DFT results

## diamond cubic silicon (Fd3̄m), substitutional sulfur impurity, charge +1, spin 1/2, about C3v symmetry, nucleus: Si with 4 Si at 2.36 to 2.37 Å, 8.06 Å from the atom with the most spin, mean of 3 alike
PBEsol on HSE06 geometries results
net spin on the atom (in its Voronoi cell): 0.005 electrons

## anatase TiO₂:In,F (1 In replacing Ti, 1 F replacing O, 8-formula-unit cell), lowest arrangement found, stress-free, space group Cmm2
r2SCAN+rVV10 results
remark: not checked against measurements
effective coordination number of In: 5.6
largest displacement of In from its ideal site: 0.03 Å
largest displacement of O from its ideal site: 0.33 Å
largest displacement of F from its ideal site: 0.53 Å

## zinc blende gallium phosphide, lithium-on-gallium substitution, lowest formation energy configuration for each q
DD-r2SCAN results
remark: not checked against measurements
transition level above valence band (-1/-2): 0.48 eV
pressure coefficient of the transition level's height above the valence band (-1/-2): -6 meV/GPa
pressure coefficient of the transition level's depth below the conduction band (-1/-2): -12 meV/GPa

## rutile SnO2 (P42/mnm), interstitial Ti
r2SCAN results
Bader charge of the Ti atom (defect charge +4): 2.30 e
Bader charge of the Ti atom (defect charge +3): 2.01 e

## tetragonal molybdenum disilicide (I4/mmm), missing silicon atom
r2SCAN + defect scattering theory results
remark: not checked against measurements; only the initial slope, as a whole at.% may add far less; may not be converged with the cell's size
residual resistivity in the dilute limit (averaged over directions): 233 μΩ cm per at.%
residual resistivity in the dilute limit (along a): 244 μΩ cm per at.%
residual resistivity in the dilute limit (along c): 210 μΩ cm per at.%

## restructured bare (010) surface of β-Ga₂O₃ following adsorption of 7.3 molecules of HBr per square nanometer, removal of one surface atom as H2O(g), cell area 1.37 nm²
r2SCAN+rVV10 results
remark: not checked against measurements; a rebuilt layer, which a real surface needn't reach; an upper bound
removal energy (at the easiest site found, with any ligands taken from the surface): 2.24 eV

## boron incorporated interstitially at the boundary between (113) twins in the C54 phase of TiSi₂, 1.4 solute atoms nm⁻², cell setting with a shortest and c longest
r2SCAN + Landauer transport results
remark: this method missed its lab check on pure metals' clean boundaries; may not be converged
specific resistance added to the clean boundary's: 0.070 fΩ m²
specific resistance: 1.74 fΩ m²
mean electron reflection probability: 51.1 %
Landauer conductance per area: 0.2936 ×10¹⁵ S/m²

## V_O–H complex with a single H in a-InGaZnO₄ (quenched at 3 K/ps), mean over 3 sites with 1 In + 1 Ga + 2 Zn around the site
HSE06 results
remark: a learned potential made the glass; not checked against measurements; leaves out levels buried in the valence band; some of its traps are shallow in r2SCAN, and may ionise in a larger cell
filled Kohn-Sham defect level relative to the conduction band minimum (charge -1): -0.84 eV

## reaction Ru(dmbd)(CO)3* → Ru(dmbd)(CO)2* + CO* on Ru(0001) precovered with 3.8 NH per nm², 1.59 nm² cell, dmbd: 2,3-dimethylbutadiene
rev-vdW-DF2 results
Ru-O distance in the transition state (breaking bond): 2.86 Å
magnitude of the transition state's imaginary frequency (rigid slab): 77 cm-1
net Bader charge on the adsorbate in the transition state: -1.01 e
zero-point correction to the forward barrier: -0.03 eV

## F-adsorbed InP(110) (θ = 16.3 F/nm², initially adsorbate-free surface), reaction 1/2 F2(g) → F(surface), cell area 1.47 nm²
RPBE//r2SCAN+rVV10 results
remark: r2SCAN+rVV10 missed its lab check on metals; a rebuilt layer, which a real surface needn't reach
mean reaction energy (from zero up to this coverage): -3.04 eV
mean reaction energy (from 12.2 per nm² up to this coverage): -3.12 eV

## F-doped amorphous In-Ga-O (one F_O, In:Ga = 1:2)
HISS results
remark: a learned potential made the glass; not checked against measurements; some sites trap no further electrons; some of its traps are shallow in r2SCAN, and may ionise in a larger cell
standard deviation over sites of the transition level (+1/-1): 0.36 eV

## P21/c Hf₀.₅Zr₀.₅O₂ with 6.25% of the cations replaced by Ce, epitaxially strained to the (001) plane of the polar phase at +3% biaxial strain, in its own lowest-energy orientation, single Hf₁₅Zr₁₅Ce₂O₆₄ SQS
PBEsol results
remark: not checked against measurements
mean static permittivity (at fixed strain): 20.7
static permittivity normal to the film (at fixed strain, with its long axis in the film's plane and its twofold axis in the film's plane): 22.9
mean optical permittivity: 5.26
lowest principal static permittivity (at fixed strain): 17.8
middle principal static permittivity (at fixed strain): 21.4
highest principal static permittivity (at fixed strain): 22.9

## adsorbate-free CoSi₂(111) cut to expose an intact Si-Co-Si sandwich layer, surface Co atom (bonded to 7 Si, and to Sn of the adsorbate; 0.4 Å below the adsorbate-free surface's top heavy atom) beside reacted Sn(NMe2)4 (split into C6H18N3Sn (on Co and Si) and C2H6N (on Si)), coverage = 0.91/nm2
PBEsol ΔSCF on r2SCAN+rVV10 geometries results
remark: its lab check passed, but had no case like this; its calibration, in a metal, may not carry over; other products may be lower
core-level Co 2p3/2 binding energy (from the Fermi level, calibrated to one measured line): 778.39 eV

## monoclinic hafnium oxide, tin-on-hafnium substitution adjacent to a silicon-on-hafnium substitution, charge 0, C1 symmetry, local vibrational mode: the 3rd highest of 3
r2SCAN results
remark: its lab check passed, but had no case like this; may lie within the host's longitudinal optical band
isotope shift of the harmonic wavenumber (³⁰Si in place of ²⁸Si at the defect's Si): -8.3 cm-1

## monoclinic ordered Hf₀.₅Zr₀.₅O₂ (Pc), oxygen divacancy, polar orthorhombic phase, Hf and Zr in alternate (001) planes, charge -1, spin 1/2, on the O site with 2 Hf and 2 Zr at a mean 2.19 Å and the O site with 2 Hf and 2 Zr at a mean 2.19 Å, about C1 symmetry, nucleus: Zr with 5 O at 2.12 to 2.28 Å, with the most spin
HSE06 results
remark: hardly checked against measurements for such a metal; this charge is never the stable one; much of the isotropic part may be the PAW potential's error; the isotropic part is numerically unsure by about 3 MHz; the orbital term is left out, and may be large; the isotropic part lacks core polarization
principal ⁹¹Zr hyperfine value (smallest in size): 27.2 MHz
principal ⁹¹Zr hyperfine value (middle in size): 34.3 MHz
principal ⁹¹Zr hyperfine value (largest in size): 62.3 MHz

## a-SiO₂ (4.1 OH/nm²), reaction O-H* + InCp → O-In* + CpH (InCp = (cyclopentadienyl)indium) at a full inhibitor layer of (dimethylamino)trimethylsilane (bound by SiMe3(NMe2) + H* → SiC3H9* + C2H7N; 2.8 per nm²), 1.45 nm² surface unit cell, gas-phase pressure of 10 Pa
transition-state theory on HSE06-D3(BJ)//r2SCAN+rVV10 results
remark: not checked against measurements; one patch of a glass that a learned potential made; the slab has a lower form; with estimated vibrations
Arrhenius activation energy of the reaction from the adsorbed state (250 °C): 1.45 eV
log10 of the rate constant of the reaction from the adsorbed state in s⁻¹ (250 °C): -0.9
log10 of the reverse rate constant in s⁻¹ (250 °C): 0.9
log10 of the reaction probability per collision (250 °C): -13.4

## polar orthorhombic (Pca21) HfO2 with Lu on 6.25% of the cation sites and Ta on 6.25% of the cation sites, stress-free, one quasi-random Hf28Lu2Ta2O64 cell, uniform polarization reversal with the polar and spacer layers swapping roles
PBEsol results
remark: the same calculation in r2SCAN+rVV10 missed its lab check; another path to the same state is lower; real films switch at far lower fields
intrinsic coercive field from the path's steepest slope (forward): 15.5 MV/cm
intrinsic coercive field from the path's steepest slope (backward): 15.1 MV/cm

## V_O with added Cl near the a-Al₂O₃/a-InGaZnO₄ interface, 5.1 Å deep in a-Al₂O₃, measured from interface 1
r2SCAN results
remark: one site in one model; not checked against measurements
binding energy (positive if bound) relative to a free Cl atom (charge +1 before and after): 4.08 eV

## cubic silicon carbide (F4̄3m), hydrogen interstitial at the Si-core Lomer edge dislocation, Burgers vector 1/2⟨110⟩, line along ⟨110⟩, glide plane (001), core structure: 5/7 ring, one defect per 12.3 Å of line
dielectric-dependent r2SCAN hybrid on r2SCAN geometries results
remark: the same calculation in r2SCAN missed its lab check in Si; the crystal between the cell's cores is strongly sheared
binding energy to the dislocation (positive if they attract, charge +1): 2.31 eV

## reaction chain-C6* → CCCCC* + C* on Al/Co-terminated CoAl(110), chain-C6: a chain of bare carbon atoms
RPBE//rev-vdW-DF2 results
activation barrier from the adsorbed reactant: 1.78 eV

## vacant O site at the 180° domain wall lying in the (010) plane of the polar o-phase (Pca2₁) of Hf₀.₅Zr₀.₅O₂, Pbca-type DW (tetragonal-mode reversal, no polar-layer shift), alternating (001) cation planes, charge state 0, 3-coordinate O site at (0.25, 0.75, 0.25) of the nonpolar parent, 53 Å² of DW per defect, DW migration with O crossing the cation plane
r2SCAN on r2SCAN+rVV10 geometries results
remark: not checked against measurements
barrier for the wall to step through the defect (easier direction): 0.713 eV
barrier for the wall to step through the defect (harder direction): 0.780 eV
highest overall climb for the wall to pass the defect (easier direction): 0.823 eV
highest overall climb for the wall to pass the defect (harder direction): 0.837 eV
barrier for the same area of wall without the defect: 0.774 eV

## second transition state in the aqueous cleavage of the Si-N bond of Si(SiH3)(NH2)2-NHSiH3 (a cluster model of silicon-rich nitride) by water (helped by H3PO4), 3 further explicit waters, etchant at 1 mol/L, associative path; at this point: 2 H transfers
B3LYP-D4/C-PCM results
Si-N distance (bond to the leaving group): 1.723 Å
magnitude of the imaginary frequency: 915 cm-1

## zinc blende AlN with B on 8.33% of the cation sites, stress-free, one quasi-random Al44B4N48 cell
r2SCAN results
remark: not checked against measurements
lattice constant a: 4.311 Å

## free pair of neutral manganese and osmium atoms, lowest-lying state found, central collision (b = 0), energy in the centre-of-mass frame
scalar-relativistic Hartree-Fock results
remark: not checked against measurements; lacks spin-orbit coupling, which matters here
distance of closest approach (at 10 eV): 1.671 Å
distance of closest approach (at 30 eV): 1.336 Å
distance of closest approach (at 100 eV): 1.067 Å